DFT results

Ra2ScCmO6 (space group #225) by r²SCAN → calculated band gap in the semiconducting spin channel 3.19 eV
Rb3CaCe3Se8 (space group #166) by r²SCAN+rVV10 → calculated band gap in the semiconducting spin channel 1.57 eV
Sr2CaBiO6 (space group R-3) by r²SCAN → calculated band gap in the semiconducting spin channel 3.26 eV
Cs3Pu4Br12 (space group #71) by r²SCAN+rVV10 → calculated band gap in the semiconducting spin channel 5.28 eV
Li2USe3 (space group #12) by r²SCAN → calculated band gap in the semiconducting spin channel 2.68 eV
Ni2PtUO8 (space group Cmmm) by r²SCAN+U → calculated band gap in the semiconducting spin channel 0.72 eV
TaVMoO6 (space group #163) by r²SCAN+U → calculated band gap in the semiconducting spin channel 3.58 eV
AgNiPdF6 (space group P42nm) by r²SCAN+U → calculated band gap in the semiconducting spin channel 2.15 eV
Li2MnScS4 (space group P2/m) by r²SCAN → calculated band gap in the semiconducting spin channel 1.73 eV
AgPu4O12 (space group #12) by r²SCAN → calculated band gap in the semiconducting spin channel 1.34 eV
CuMnAm2O6 (space group #14) by r²SCAN+U → calculated band gap in the semiconducting spin channel 2.97 eV
Eu4P2I3 (space group #164) by r²SCAN+rVV10 → calculated band gap in the semiconducting spin channel 2.01 eV
La4Co3O10 (space group #42) by r²SCAN+U → calculated band gap in the semiconducting spin channel 1.21 eV
Cs2RbCr2Br7 (space group #139) by r²SCAN+U+rVV10 → calculated band gap in the semiconducting spin channel 4.83 eV
SnTaV2O8 (space group Cmmm) by r²SCAN+U → calculated band gap in the semiconducting spin channel 2.85 eV
Cu2InBr8 (space group C2/m) by r²SCAN+rVV10 → calculated band gap in the semiconducting spin channel 1.22 eV
Mg2FeO4 (space group Fd-3m) by r²SCAN+U → calculated band gap in the semiconducting spin channel 3.66 eV
TlCoFe2Cl8 (space group #2) by r²SCAN+U+rVV10 → calculated band gap in the semiconducting spin channel 3.00 eV
Sr2LaFe2O7 (space group #139) by r²SCAN+U → calculated band gap in the semiconducting spin channel 1.93 eV
Cu3TiCl2F6 (space group C2/m) by r²SCAN+U → calculated band gap in the semiconducting spin channel 1.73 eV
Cs2KZnF6 (space group #225) by r²SCAN → calculated band gap in the semiconducting spin channel 7.47 eV
PbMn3(BO3)4 (space group #155) by r²SCAN+U → calculated band gap in the semiconducting spin channel 3.59 eV
Ni3O2(BO3) (space group #55) by r²SCAN+U → calculated band gap in the semiconducting spin channel 2.80 eV
NiTh6Cl15 (space group #229) by r²SCAN+rVV10 → calculated band gap in the semiconducting spin channel 0.76 eV
K3NaCd2F9 (space group P-3m1) by r²SCAN → calculated band gap in the semiconducting spin channel 5.39 eV
MnV3S8 (space group #186) by r²SCAN → calculated band gap in the semiconducting spin channel 0.87 eV